DFT results

crystal & system & theory & remark & 0/-1 trap level above the GaN valence band edge [eV] \\
\hline
interstitial O near the interface of Al2O3 on GaN(0001) & 3.8 Å into the amorphous Al2O3 from interface 1, the Ga face, (0001), of GaN against Al2O3, bonded to 2 Al + 1 Ga at charge 0, bonded to 2 Al + 1 Ga at charge -2 & HISS & one site in one model; a metastable level in HSE06; the defect moves or rebonds away from this site; the same calculation in HSE06 missed its lab check & 1.72 \\